When NiO(OH) (phase not stated) is measured, the formation enthalpy is -391.2 kJ/mol, or -1.014 eV/atom (298 K). We ran r²SCAN on NiO(OH) (space group Fdd2) and found that its formation energy is -1.1 eV per atom.